DFT results

With r²SCAN, we obtain for the wurtzite ZnS(112̄0) surface (top layer ZnS, then ZnS) a perpendicular relaxation of the outermost zinc atoms away from the slab's central plane of -0.43 angstrom and a perpendicular relaxation of the outermost sulfur atoms away from the slab's central plane of 0.12 angstrom. With r²SCAN, we obtain for the Zn₃RhCa₂(011̄2) surface (R3̄m) (top layer a half-occupied layer of Zn, then Ca) a perpendicular relaxation of the outermost zinc atoms away from the slab's central plane of -0.31 angstrom. With r²SCAN, we obtain for the NiYSi₂(001) surface (Cmcm) (top layer NiYSi2, then NiYSi2) a perpendicular relaxation of the outermost yttrium atoms away from the slab's central plane of -0.03 angstrom, a perpendicular relaxation of the outermost nickel atoms away from the slab's central plane of -0.01 angstrom and a perpendicular relaxation of the outermost silicon atoms away from the slab's central plane of 0.04 angstrom. With r²SCAN, we obtain for the Al₂O₃(101) surface (Pbcn) (top layer O, then Al) a perpendicular relaxation of the outermost oxygen atoms away from the slab's central plane of -0.37 angstrom. With r²SCAN, we obtain for the PrLi₃Sb₂(011̄1) surface (P3̄m1) (top layer a half-occupied layer of Li, then Li and Sb) a perpendicular relaxation of the outermost lithium atoms away from the slab's central plane of -0.53 angstrom. Calculations on the PtCrTi₂(101) surface (P4/mmm) (top layer a half-occupied layer of Cr, then Ti) with r²SCAN yield a perpendicular relaxation of the outermost chromium atoms away from the slab's central plane of -0.04 angstrom. Calculations on the (31-1) surface of Sr2InTaO6 (C2/m) (ending in O over O and O) with r²SCAN yield a perpendicular relaxation of the outermost oxygen atoms away from the slab's central plane of -0.18 angstrom. Calculations on the Er₃LaS₆(001) surface (P2₁/m) (top layer S, then ErS) with r²SCAN yield a perpendicular relaxation of the outermost sulfur atoms away from the slab's central plane of 0.09 angstrom. Calculations on the (001) facet of rorisite (CaClF) (P4/nmm) (top layer Cl, then Ca) with r²SCAN yield a perpendicular relaxation of the outermost chlorine atoms away from the slab's central plane of 0.08 angstrom. Calculations on the RbSbO₂(110) surface (C2/c) (top layer Rb, then O) with r²SCAN yield a perpendicular relaxation of the outermost rubidium atoms away from the slab's central plane of -0.14 angstrom. Calculations on the RuSm₃(100) surface (Pnma) (top layer 2 Sm, then Ru) with r²SCAN yield a perpendicular relaxation of the outermost samarium atoms away from the slab's central plane of -0.31 angstrom. With r²SCAN, we obtain for the (100) surface of ErPtAl (Pnma) (ending in Er over Al) a perpendicular relaxation of the outermost erbium atoms away from the slab's central plane of -0.22 angstrom. Calculations on the L12 Pt₃Sc(100) surface (Pm3̄m) (top layer a half-occupied layer of Pt, then ScPt) with r²SCAN yield a perpendicular relaxation of the outermost platinum atoms away from the slab's central plane of -0.23 angstrom. Calculations on the (010) surface of TeO3 (Pnna) (ending in half a plane of O over O and Te) with r²SCAN yield a perpendicular relaxation of the outermost oxygen atoms away from the slab's central plane of 0.04 angstrom. With r²SCAN, we obtain for the perovskite PdLaO₃(001) surface (top layer 2 O, then O) a perpendicular relaxation of the outermost oxygen atoms away from the slab's central plane of -0.27 angstrom. Calculations on the Co₂SrGeN(112) surface (Cmcm) (top layer Co, then Ge) with r²SCAN yield a perpendicular relaxation of the outermost cobalt atoms away from the slab's central plane of -0.29 angstrom.